First-principles data

compound & system & theory & remark & result \\
\hline
interstitial O in amorphous In-Ga-Zn oxide (In:Ga:Zn = 2:3:1) & at a site where it rests at charge 0 as a peroxide ion, with O bonded to Ga at 1.97 Å, In at 2.33 Å, In at 2.58 Å, and O bonded to In at 2.29 Å, In at 2.43 Å & HSE06 (relaxed in HSE06) & a learned potential made the glass; not checked against measurements, and a related check on crystals missed; the RPA puts such levels lower in energy; one site in one model & (0/−2) level's depth below the conduction band minimum 1.27 eV \\
interstitial O in amorphous In2O3 & at a site where it rests at charge 0 as a peroxide ion, with O bonded to In at 2.18 Å, In at 2.49 Å, In at 2.54 Å, and O bonded to In at 2.11 Å, In at 2.36 Å, In at 2.45 Å & HISS & a learned potential made the glass; not checked against measurements, and a related check on crystals missed; one site in one model & (0/−2) level's depth below the conduction band minimum 1.46 eV; (0/−2) level relative to the valence band maximum 1.37 eV \\
H at an interstitial site in amorphous In-Ga-Zn oxide (In:Ga:Zn = 5:1:6 at. ratio) & structure 4, 162 atoms per cell & HSE06 & a learned potential made the glass; not checked against measurements; the RPA puts such levels lower in energy & E_CBM − ε(+1/-1) for the lowest-energy site at each q (hydride only at q = -1) -1.00 eV; energy of the conduction band minimum relative to the (+1/-1) transition level, between each charge state's most favourable site -0.70 eV \\
N on O's site in amorphous In-Ga-Zn oxide (In:Ga:Zn = 2:1:3) & at an O site originally bonded to Zn at 1.85 Å, Zn at 2.10 Å, In at 2.15 Å & HSE06 & a learned potential made the glass; not checked against measurements, and a related check on crystals missed; the RPA puts such levels lower in energy; one site in one model & (+1/−1) level's depth below the conduction band minimum 0.50 eV \\